DFT results

According to PET-OMat-S (machine-learned potential), the (100) surface of ZrSiO4 [I-4m2, no. 119] (9.3 Å film) has a surface energy per unit area of 0.74 J m⁻².
According to optB88-vdW, the (100) surface of tetragonal WSi2 [I4/mmm, no. 139] (8.1 Å film) (remark: doubtful: it includes the strain energy of another functional's geometry) has a surface energy per unit area of 2.75 J m⁻².
According to PET-OMat-S (machine-learned potential), ordered MnS0.5Te0.5 [R3m, no. 160] has a mean atomic volume of 26.4 Å3/atom.
At the r2SCAN+rVV10 level, the (100) surface of Mg5S4Te [I-4m2] (6.2 Å film) shows an electron affinity (EA) of 2.88 eV.
According to GGA-PBEsol, a neutral vacant Mo site (next to 2 S, 1 Se and 3 Te) in a sheet of ordered MoSe0.25S0.75Te (36-atom cell) (remark: doubtful: the moment doesn't fit the electron count, so bands are partly filled on this k-mesh) has a calculated largest Eg near the Fermi energy of 0.357 eV and a calculated energy gap between occupied and unoccupied states of 0.000 eV.
At the MACE-MPA-0+D3(BJ) (machine-learned potential) level, a Br atom occupying a Cl lattice site in BeCl2 [C2/c, no. 15] (1 in 20) shows an energy of substitution of 0.52 eV.
According to LDA, a sheet of Fe2SSe (remark: doubtful) has a workfunction of 4.81 eV.
According to GGA-PBEsol, the (110) surface of fluorite CdF2 [Fm-3m] (3.8 Å film) has an average distance from each atom to its closest neighbor of 2.218 Å, a film thickness t from the outermost nuclear positions of 2.060 Å and a smallest interatomic separation of 2.218 Å.
According to PET-OMAD-S (machine-learned potential), neutral interstitial P in Al3NP2 [C222, no. 21] (24-atom cell, from the pure elements) has a formation energy of 2.44 eV.
At the GGA-PBE level, the (010) surface of ordered Ga0.5Al0.5As0.5Sb0.5 [Cm, no. 8] (6.3 Å film) shows a surface energy per unit area of 0.49 J m⁻².
Measurements on the (110) surface of GaAs (F-43m) find an electron affinity of 4.07 eV (single crystal, (110) face, photoelectric threshold minus gap). According to PBE+SOC, the (110) surface of GaAs (10.0 Å film) has an electron affinity (EA) of 3.98 eV.
According to GGA-PBE, ordered Sn0.25Si0.75 [P-4m2, no. 115] (remark: doubtful: it includes the strain energy of another functional's geometry) has a ΔH_mix from the I41/amd end members Sn and Si of 216.2 meV per atom.
At the r2SCAN+rVV10 level, a 2D sheet of ordered TiCl1.5Br1.5 [R3, no. 146] (2 layers) (remark: doubtful: the run may have ended in a false, metastable or unconverged electronic or spin state) shows a workfunction of 5.41 eV.
According to optB88-vdW, ReMoS2Te2 [P3m1, no. 156] has an electronic DOS in a window of about ±0.4 eV centered on the Fermi energy of 0.420 states/eV per atom.
According to GGA-PBEsol, Na4MgCdCl8 [P2/m] has a formation energy per atom of -1.70 eV/atom.
At the r²SCAN level, a 2D sheet of CrIBr2 (remark: doubtful: it includes the strain energy of another functional's geometry) shows a formation energy per atom of -1.07 eV/atom.